α-cristobalite SiO2(101) surface with 4.9 single silanol groups per nm², band of the O-H stretch of hydrogen-bonded OH bonded to Si (one mode per cell) at the reacting site after the step O-Hf(C5H5)(OH)2* + H2O → O-Hf(OH)3* + CpH (earlier: HfCp(NMe2)3 binds at O-H and loses NMe2 as HNMe2, then H2O replaces the grafted group's NMe2 with OH, releasing HNMe2 (twice)), computational cell 1.6 nm² in area
functional: DFT-PBEsol
remark: not checked against measurements; the product may have lower forms
surface-normal component of the infrared intensity per cell: 520 km/mol